Computed values

cubic perovskite BaNbO3 in Pm-3m, Cs substituting for Ba, 1 in 8 by r2SCAN+D3(BJ)-ATM+SOC -> density of states within about 0.4 eV of the Fermi level 0.269 states/eV per atom
FeAl6Ge2 in P-62m by WC -> density of states within about 0.2 eV of the Fermi level 0.303 states/eV per atom
Ti2WMn3 in P4/mmm, neutral vacant Mn site (Va_Mn) (8-fold site), 24-atom supercell, referenced to the pure elements by r2SCAN meta-GGA -> formation energy 2.06 eV
L10 AuCu in P4/mmm, Cd substituting for Au, 1 in 16 by DFT-LDA (remark: doubtful: it includes the strain energy of another functional's geometry) -> substitution energy 0.12 eV
MgPb2SSe2 in P3m1, (11-20) surface, 4.1 Å film by HSE06 hybrid DFT -> mean distance to the nearest neighbour 2.637 Å, distance between the film's outermost nuclei 2.047 Å, shortest distance between two atoms 2.473 Å
Cd3SnSe4 in P4/mmm, neutral antisite Se on the Cd sublattice (Se_Cd) (site 1 of 2), 32-atom supercell, referenced to the pure elements by HSE06 hybrid DFT (remark: doubtful: it includes the strain energy of another functional's geometry) -> formation energy 2.12 eV
Pt5SiBi in P4/mmm by DFT (PBEsol) (remark: doubtful: the average over energy may be far from the value at the Fermi level itself, and can even change the other way) -> density of states within about 0.4 eV of the Fermi level 0.448 states/eV per atom
AgCu2BiF8 in I-4, neutral antisite Ag on the Cu sublattice (Ag_Cu) (site 2 of 2), supercell size: 24 atoms by DFT-LDA -> net spin moment of the cell 2.029 μB, largest spin moment on one atom 0.593 μB
Ti3Fe2Ga in P4/mmm by optB88-vdW -> density of states within about 0.2 eV of the Fermi level 0.684 states/eV per atom
CaMgAu2 in P4/mmm by PET-OMAD-S (machine-learned potential) (remark: without LO-TO splitting) -> highest zone-center phonon frequency 239 cm⁻¹
InAu3Sn (100) surface in Pmmn, 7.4 Å thick film by r2SCAN meta-GGA -> work function 4.42 eV
InAu2Bi in Pmmn, Cd at the In position (Cd_In), on 1 of 8 sublattice sites by vdW-DF-C09 -> density of states within about 0.4 eV of the Fermi level 0.378 states/eV per atom
Ti2Mo2CN in Imm2 by DFT (PBEsol) -> formation energy -0.71 eV per atom
ScTi2VO6 in R3, neutral vacant Sc site (Va_Sc), supercell size: 40 atoms by HSE06 hybrid DFT -> net spin moment of the cell 13 μB, largest spin moment on one atom 2.492 μB
WRh3Al2 in P4/mmm by DFT (PBEsol) -> volume 13.5 Å³ per atom
Hf4ZrC5 (110) surface in I4/mmm, 9.2 Å thick film by HSE06 hybrid DFT (remark: doubtful: it includes the strain energy of another functional's geometry) -> surface energy 1.85 J/m²
CoPdNi2 in P-6m2, Cu at the Pd position (Cu_Pd), on 1 of 9 sublattice sites by r2SCAN meta-GGA -> density of states within about 0.4 eV of the Fermi level 1.040 states/eV per atom, spin polarisation near the Fermi level -68.17 %, largest spin moment on one atom 2.088 μB
Hf4TaN4 (001) surface in I4/m, 9.1 Å thick film by SCAN+rVV10 -> density of states within about 0.2 eV of the Fermi level 0.284 states/eV per atom
Rh2Pt9Au in P4/mmm, Zn at the Rh position (Zn_Rh), on 1 of 4 sublattice sites by MACE-MPA-0 (machine-learned potential) -> substitution energy -1.41 eV
TaSnPt2Se8 in Pm, nanosheet, N = 2 layers by rVV10 -> cleavage energy 0.46 J/m²
IrNi6Cu2Ag3 in Immm by PBEsol+DMFT -> largest lasting moment of a d shell in the paramagnet 0.340 μB, largest instantaneous moment of a d shell 1.023 μB, mass enhancement of the quasiparticles 2.034
B2 PdIn, Ti at the In position (Ti_In), 12.5% Ti substitution by DFT (PBEsol) -> density of states within about 0.4 eV of the Fermi level 0.472 states/eV per atom
Cd3Zn2S3Te2 (010) surface in Cm, 8.3 Å thick film by vdW-DF2 -> calculated smallest direct gap 1.515 eV
L12 MnPt3 in Pm-3m, Co at the Mn position (Co_Mn), on 1 of 8 sublattice sites by r2SCAN meta-GGA -> spin polarisation near the Fermi level 6.27 %, net spin moment of the cell 33.61 μB, largest spin moment on one atom 3.998 μB